SrAgCuSi2 (I-4m2), Zn substituting for Si, 1 in 10
functional: HSE06
ΔE_sub: 0.47 eV

F6GaNa3 (R-3), neutral v_Na defect (site 1 of 2), supercell of 30 atoms
functional: r²SCAN
net magnetic moment of the simulation cell (spin only): 1 Bohr magnetons
maximum site-projected spin moment: 0.114 Bohr magnetons

Au4Ga3Y2Zn (P-4m2), neutral v_Ga defect (5-fold site), 30-atom simulation cell, with respect to the elemental phases
functional: r2SCAN+rVV10+SOC
remark: doubtful: it includes the strain energy of another functional's geometry
E_f: 1.54 eV

Pb3SnTe4 (R-3m), Sb_Te defect (next to 3 Pb and 3 Sn), 1 out of 16
functional: HSE06
remark: doubtful: it includes the strain energy of another functional's geometry
ΔE_sub: 1.30 eV

N2PU2 (P-3m1), (10-11) surface, thickness t = 5.8 Å
functional: PBEsol+SOC
maximum site-projected spin moment: 1.431 Bohr magnetons
largest orbital moment magnitude on any atom: 1.764 Bohr magnetons

As2CrLa (R-3m), (11-20) surface, thickness t = 6.0 Å
functional: WC
magnetic moment: 0.79 μB/atom

Au2InTh, film with its surfaces parallel to the (110) planes, ca. 12 Å thick, outermost gold exchanged for mercury
functional: BEEF-vdW
work function φ: 4.17 eV

CuCNS (P63mc), Zn substituting for Cu, 1 in 8
functional: PET-OMat-S (machine-learned potential)
ΔE_sub: -0.21 eV

Co2GaNb2Sb (I-42d)
functional: PBEsol
hole effective mass mh* harmonically averaged over directions: 0.506 m0
Voigt–Reuss–Hill shear modulus: 92.49 GPa
Hill-averaged Young's modulus: 237.0 GPa
stiffness matrix element C11: 322.4 GPa
stiffness matrix element C12: 110.6 GPa

S3SeTaW (Pm), 2D form, layer number N = 1
functional: rev-vdW-DF2
remark: doubtful
work function φ: 5.69 eV

Cd3S5Se3Zn5 (Pm), Bi_Se defect (next to 3 Cd and 1 Zn), 1 out of 6
functional: optB86b-vdW
remark: doubtful
net magnetic moment of the simulation cell (spin only): 0.095 Bohr magnetons
maximum site-projected spin moment: 0.028 Bohr magnetons

As2Ga4NP (Pmm2), O_N defect, 1 out of 4
functional: PBEsol
N(E) within ~0.4 eV of EF: 0.094 states/eV per atom